DFT results

Formula & Space group & Case & Functional & Cell volume per atom [Å³/atom] \\
\hline
Ti$_{4}$W$_{5}$ intermetallic & P-3m1, trigonal & -1% (10-10) biaxial strain & PBEsol & 15.5 \\
tantalum cobalt silicide TaCoSi & F-43m, cubic & - & PBEsol & 14.4 \\